First-principles data

ωB97M-V//ωB97X-D3(BJ) gives the gas-phase dissociation MoO2Cl2(NHMe2)⁺ (in loosely held pieces) → MoO2Cl2 + HNMe2⁺ (remark: not checked against measurements) a D(0 K) of 0.53 eV.
ωB97M-V//ωB97X-D3(BJ) predicts that the gas-phase dissociation SiH2Ph⁺ → SiH2 + Ph⁺ (remark: not checked against measurements) has a D(0 K) of 4.56 eV.
ωB97M-V//ωB97X-D3(BJ) gives the gas-phase dissociation SiMe2(nPr)⁺ → SiMe2⁺ + nPr (remark: not checked against measurements) a D(0 K) of 4.30 eV.
ωB97M-V//ωB97X-D3(BJ) predicts that the gas-phase dissociation GeHMe2Cl⁻ → GeHMe2 + Cl⁻ (remark: not checked against measurements; the ion is at best metastable; a dipole-bound anion wouldn't show in this basis) has a D(0 K) of 0.63 eV.